Simulation summary

| compound | system | functional | remark | result |
|---|---|---|---|---|
| polar orthorhombic (Pca21) Hf0.5Zr0.5O2 with Ca on 3.12% of the cation sites and compensating vacancies on 1.56% of the O sites | (111) film at 0% biaxial strain, one quasi-random Zr16Hf15CaO63 cell, uniform polarization reversal with the polar and spacer layers swapping roles | LDA | not checked against measurements | switching barrier 51.0 meV per formula unit; energy of the reversed state relative to the start, with the dopants left in place 19.7 meV per formula unit; spontaneous polarization (half the charge switched along c) 52.0 μC/cm² |
| wurtzite-type AlN with zinc substituted on 25% and tantalum on 12.5% of the cation sites | stress-free, one Al30Zn12Ta6N48 SQS, most favourable unconstrained ferroelectric reversal path identified in a cell of 48 f.u. | LDA | not checked against measurements | switching barrier 73.2 meV per formula unit |
| w-AlN with 25% Y on the cation sublattice, ordered as complete columns parallel to c | stress-free Al36Y12N48 supercell, lowest-barrier unconstrained polarization reversal pathway found in 48 f.u. | r2SCAN | not checked against measurements | switching barrier 74.8 meV per formula unit |
| wurtzite-type Al0.67Sc0.33N with magnesium substituted on 2.08% and hafnium on 2.08% of the cation sites | zero external stress, single Al30Sc16HfMgN48 SQS cell, concerted ferroelectric switching via layered hexagonal geometry | HSE06 on r²SCAN+rVV10 geometries | not checked against measurements | switching barrier 67.4 meV per formula unit |
| wurtzite-type AlN with calcium substituted on 8.33% and silicon on 8.33% of the cation sites | Al40Ca4Si4N48 SQS (one configuration), (0001) film strained biaxially by -2%, homogeneous +P to -P or reverse switching through the layered hexagonal structure | PBEsol | not checked against measurements | switching barrier 582.6 meV per formula unit; energy of the reversed state relative to the start, with the dopants left in place 1.2 meV per formula unit; spontaneous polarization (half the charge switched along c) 141.4 μC/cm² |
| polar orthorhombic (Pca21) Hf0.5Zr0.5O2 with Ce on 6.25% of the cation sites | stress-free, one SQS (Hf15Zr15Ce2O64), homogeneous switching, polar layers become spacers and spacers become polar | HSE06 on r²SCAN+rVV10 geometries | not checked against measurements; may be too low, as this method's own top may lie elsewhere; another path to the same state is lower | switching barrier 41.2 meV per formula unit |
| Ca-substituted polar orthorhombic ZrO2 with Ca on 3.12% of cation sites and 1.56% of the O sites vacant to compensate it | (111) epitaxial film, biaxial strain of +2%, alloy modelled by one Zr31CaO63 SQS, spatially uniform switching via a tetragonal structure | r2SCAN | not checked against measurements | switching barrier 18.5 meV per formula unit; energy of the reversed state relative to the start, with the dopants left in place 7.0 meV per formula unit; spontaneous polarization (half the charge switched along c) 40.1 μC/cm² |
| wurtzite-structure AlN with 33.3% of its cation sites occupied by In | (0001) layer, 0% biaxial strain, one quasi-random Al32In16N48 structure, lowest polarization-inversion path found with no constraint on the path, 48 formula units | r2SCAN | not checked against measurements | switching barrier 89.2 meV per formula unit |
| Ca-substituted polar orthorhombic HfO2 with Ca on 6.25% of cation sites and 3.12% of the O sites vacant to compensate it | cell relaxed to zero stress, single Hf30Ca2O62 SQS, all units switched together through Pbcm, oxygen penetrating the cation planes | PBEsol | not checked against measurements | switching barrier 154.2 meV per formula unit; energy of the reversed state relative to the start, with the dopants left in place 0.0 meV per formula unit; spontaneous polarization (half the charge switched along c) 64.5 μC/cm² |
| Pca2₁ ZrO2 | (111) film, ε_biax = +3%, homogeneous ferroelectric switching with a tetragonal intermediate structure | HSE06 on r²SCAN+rVV10 geometries | not checked against measurements; the tetragonal structure is no minimum here, so the path may pass by others | switching barrier 12.8 meV per formula unit |
| Ba-substituted polar orthorhombic HfO2 with Ba on 3.12% of cation sites and 1.56% of the O sites vacant to compensate it | ε = +3% (biaxial), (111) film, Hf31BaO63 SQS supercell, uniform P reversal, oxygen moving across the cation planes via a Pbcm structure | HSE06 on r²SCAN+rVV10 geometries | not checked against measurements | switching barrier 201.8 meV per formula unit |
| wurtzite-structure GaN with 33.3% of its cation sites occupied by In | stress-free, one Ga32In16N48 SQS, most favourable unconstrained ferroelectric reversal path identified in a cell of 48 f.u. | PBEsol | not checked against measurements | switching barrier 105.4 meV per formula unit |
| wurtzite ZnO with Mg on 33.3% of the cation sites | stress-free, one quasi-random Zn32Mg16O48 cell, lowest unconstrained path found for polarization reversal in 48 formula units | LDA | not checked against measurements; its saddle is one of uniform reversal | switching barrier 56.3 meV per formula unit |
| polar Pca2₁ Hf0.5Zr0.5O2 with cation-site fractions of 3.12% La and 3.12% Ta | cell relaxed to zero stress, single Hf15Zr15LaTaO64 SQS, all units switched together through Pbcm, oxygen penetrating the cation planes | r²SCAN+rVV10 | not checked against measurements | switching barrier 142.9 meV per formula unit; energy of the reversed state relative to the start, with the dopants left in place 0.7 meV per formula unit; spontaneous polarization (half the charge switched along c) 67.5 μC/cm² |
| wurtzite-structure Al0.75Sc0.25N with 8.33% of its cation sites occupied by In | stress-free, one Al32Sc12In4N48 SQS, most favourable unconstrained ferroelectric reversal path identified in a cell of 48 f.u. | r²SCAN+rVV10 | not checked against measurements | switching barrier 77.2 meV per formula unit |
| wurtzite-structure GaN with 8.33% of its cation sites occupied by Y | Ga44Y4N48 SQS (one configuration), (0001) film strained biaxially by +2%, homogeneous +P to -P or reverse switching through the layered hexagonal structure | r²SCAN+rVV10 | not checked against measurements | switching barrier 416.5 meV per formula unit; energy of the reversed state relative to the start, with the dopants left in place 0.3 meV per formula unit |
| cation-deficient wurtzite GaN with 4.17% of cation sites vacant to compensate Si on 12.5% of cation sites | stress-free, one Ga40Si6N48 SQS, most favourable unconstrained ferroelectric reversal path identified in a cell of 48 f.u. | HSE06 on r²SCAN+rVV10 geometries | not checked against measurements | switching barrier 95.2 meV per formula unit |
| Pca21-phase Hf0.5Zr0.5O2 with tin on 6.25% of its cation sites and charge-uncompensated vacancies on 1.56% of its O sites | stress-free, one Hf15Zr15Sn2O63 SQS, most favourable unconstrained ferroelectric reversal path identified in a cell of 32 f.u. | HSE06 on r²SCAN+rVV10 geometries | not checked against measurements; may be too low; the saddle is unconfirmed; a path that begins at a vacancy wasn't tried | switching barrier 21.0 meV per formula unit |
| wurtzite-structure GaN with 16.7% of its cation sites occupied by B | (0001) layer, +1% biaxial strain, one quasi-random Ga40B8N48 structure, lowest polarization-inversion path found with no constraint on the path, 48 formula units | PBEsol | not checked against measurements | switching barrier 96.7 meV per formula unit |
| Pca21-phase HfO2 with tin on 6.25% of its cation sites and charge-uncompensated vacancies on 1.56% of its O sites | stress-free, one SQS (Hf30Sn2O63), homogeneous switching, polar layers become spacers and spacers become polar | HSE06 on r²SCAN+rVV10 geometries | not checked against measurements; may be too low, as this method's own top may lie elsewhere | switching barrier 36.9 meV per formula unit |
| polar orthorhombic (Pca21) ZrO2 with In on 6.25% of the cation sites and Ta on 6.25% of the cation sites | stress-free, one quasi-random Zr28In2Ta2O64 cell, uniform polarization reversal through the tetragonal structure | r²SCAN+rVV10 | not checked against measurements | switching barrier 42.7 meV per formula unit; energy of the reversed state relative to the start, with the dopants left in place -1.4 meV per formula unit; spontaneous polarization (half the charge switched along c) 53.4 μC/cm² |
| wurtzite ZnO with Cd on 33.3% of the cation sites | stress-free, one quasi-random Zn32Cd16O48 cell, lowest unconstrained path found for polarization reversal in 48 formula units | r2SCAN | not checked against measurements | switching barrier 52.1 meV per formula unit |
| Sr-substituted polar orthorhombic HfO2 with Sr on 3.12% of cation sites and 1.56% of the O sites vacant to compensate it | (001) film, +1% biaxial strain, Hf31SrO63 SQS cell, homogeneous polarization switching with polar and spacer layers interchanged | r2SCAN | not checked against measurements | switching barrier 25.9 meV per formula unit; energy of the reversed state relative to the start, with the dopants left in place 15.8 meV per formula unit; spontaneous polarization (half the charge switched along c) 43.9 μC/cm² |
| polar orthorhombic (Pca21) HfO2 with uncompensated vacancies on 1.56% of the O sites | (111) film at 0% biaxial strain, Hf32O63 cell, lowest unconstrained path found for polarization reversal in 32 formula units | r²SCAN+rVV10 | not checked against measurements; a path that begins at a vacancy wasn't tried | switching barrier 56.1 meV per formula unit |
| wurtzite GaN with Ca on 8.33% of the cation sites and Ti on 8.33% of the cation sites | stress-free, one quasi-random Ga40Ca4Ti4N48 cell, uniform polarization reversal through the layered hexagonal structure | LDA | not checked against measurements | switching barrier 333.7 meV per formula unit; energy of the reversed state relative to the start, with the dopants left in place 8.4 meV per formula unit; spontaneous polarization (half the charge switched along c) 129.9 μC/cm² |
| polar orthorhombic (Pca21) Hf0.5Zr0.5O2 | (001) film at -3% biaxial strain, one quasi-random Hf16Zr16O64 cell, uniform polarization reversal with oxygen crossing the cation planes, through Pbcm | r2SCAN | not checked against measurements | switching barrier 118.2 meV per formula unit; spontaneous polarization (half the charge switched along c) 65.7 μC/cm² |
| wurtzite ZnO with Ca on 50% of the cation sites | stress-free, one quasi-random Zn24Ca24O48 cell, uniform polarization reversal through the layered hexagonal structure | r²SCAN+rVV10 | not checked against measurements | switching barrier 20.2 meV per formula unit; energy of the reversed state relative to the start, with the dopants left in place 1.7 meV per formula unit; spontaneous polarization (half the charge switched along c) 34.7 μC/cm² |
| wurtzite Al0.75Sc0.25N with Ca on 6.25% of the cation sites and compensating vacancies on 2.08% of the N sites | stress-free, one quasi-random Al33Sc12Ca3N47 cell, lowest unconstrained path found for polarization reversal in 48 formula units | HSE06 on r²SCAN+rVV10 geometries | not checked against measurements | switching barrier 62.5 meV per formula unit |
| wurtzite AlN with B on 8.33% of the cation sites, with the dopants filling adjacent basal planes in turn | stress-free, Al44B4N48 cell, uniform polarization reversal through the layered hexagonal structure | LDA | not checked against measurements | switching barrier 256.8 meV per formula unit; energy of the reversed state relative to the start, with the dopants left in place -0.1 meV per formula unit |
| polar orthorhombic (Pca21) ZrO2 with Dy on 6.25% of the cation sites and compensating vacancies on 1.56% of the O sites | stress-free, one quasi-random Zr30Dy2O63 cell, uniform polarization reversal with oxygen crossing the cation planes, through Pbcm | r2SCAN | not checked against measurements | switching barrier 143.1 meV per formula unit; energy of the reversed state relative to the start, with the dopants left in place 2.8 meV per formula unit; spontaneous polarization (half the charge switched along c) 67.7 μC/cm² |
| polar orthorhombic (Pca21) HfO2 with Te on 12.5% of the cation sites | 0 GPa, one Hf28Te4O64 quasirandom supercell, spatially uniform +P to −P switching, tetragonal pathway | r2SCAN | not checked against measurements; the tetragonal structure is distorted | switching barrier 108.9 meV per formula unit; energy of the reversed state relative to the start, with the dopants left in place 1.3 meV per formula unit; spontaneous polarization (half the charge switched along c) 41.8 μC/cm² |
| ferroelectric orthorhombic phase of HfO2 with 12.5% Ce on cation sites, the dopants in a cluster of adjacent sites | zero stress, Hf28Ce4O64 supercell, homogeneous switching via Pbcm with O atoms crossing the cation planes | HSE06 on r²SCAN+rVV10 geometries | not checked against measurements | switching barrier 193.0 meV per formula unit |